{"compound": "C12H9NO4S2", "space_group": "P-1", "method": "r2SCAN+rVV10", "mean Bader effective charge QB of C [e]": -0.02, "mean Bader effective charge QB of H [e]": 0.15, "mean Bader effective charge QB of O [e]": -1.37, "mean Bader effective charge QB of N [e]": -1.44, "mean Bader effective charge QB of S [e]": 2.93}
{"compound": "rhombohedral Sb2Te2Se", "space_group": "R3m", "method": "r2SCAN+rVV10", "mean Bader effective charge QB of Sb [e]": 0.72, "mean Bader effective charge QB of Te [e]": -0.40, "mean Bader effective charge QB of Se [e]": -0.64}
{"compound": "Cd6Si6O17(OH)2", "space_group": "P-1", "method": "r²SCAN", "mean Bader effective charge QB of Cd [e]": 1.39, "mean Bader effective charge QB of H [e]": 0.59, "mean Bader effective charge QB of Si [e]": 3.33, "mean Bader effective charge QB of O [e]": -1.55}
{"compound": "monoclinic K2Sn3Br8", "space_group": "C2/m", "method": "r2SCAN+rVV10", "mean Bader effective charge QB of K [e]": 0.86, "mean Bader effective charge QB of Sn [e]": 1.19, "mean Bader effective charge QB of Br [e]": -0.66}